DFT results

Formula	Case	Method	Remark	Etch product desorption energy [eV]
α-AlF$_3$(01$\bar{1}$2) with one extra AlF$_3$ formula unit	reaction Al(acnac)* + 2 F* → AlF2(acnac)(g) (acnac = 4-iminopent-2-en-2-olate) at the added Al atom (originally bonded to 5 F), A = 1.92 nm² per surface cell	HSE06-D3(BJ)//r2SCAN+rVV10	not checked against measurements; a state may be metastable	2.65
(110) facet of MgF$_2$	reaction Mg(CH3COO)2* → Mg vacancy + Mg(CH3COO)2(g) at a top Mg atom (originally bonded to 5 F), A = 1.58 nm² per surface cell	rev-vdW-DF2//r2SCAN+rVV10	not checked against measurements; a state may be metastable	4.80
(110) facet of CuCl	reaction Cu(Me2amd)* → Cu vacancy + Cu(Me2amd)(g) (Me2amd = N,N'-dimethylacetamidinate) at a top Cu atom (originally bonded to 3 Cl), A = 1.60 nm² per surface cell	r2SCAN+rVV10	not checked against measurements; the whole slab distorted, so it may not be the real surface	4.06
GaF3(01-12) at its fivefold site	reaction Ga(OiPr)3* → Ga vacancy + Ga(OiPr)3(g) at a top Ga atom (originally bonded to 5 F), 2.01 nm² cell	HSE06-D3(BJ)//r2SCAN+rVV10	not checked against measurements; a state is an ion pair, not a neutral adsorbed molecule; a state may be metastable	4.36
F-terminated m-HfO$_2$($\bar{1}$11) (18.3 F nm⁻²)	reaction Hf(NMe2)4* → Hf vacancy + Hf(NMe2)4(g) at a top Hf atom (originally bonded to 6 F; already out on the surface, 6.3 Å from its lattice site), rebuilt surface geometry, in-plane cell area 1.31 nm²	rev-vdW-DF2//r2SCAN+rVV10	not checked against measurements; includes a rearrangement of the surface; the surface has many rebuilt forms, and lower ones may exist; the surface is metastable, as it has a lower form	2.57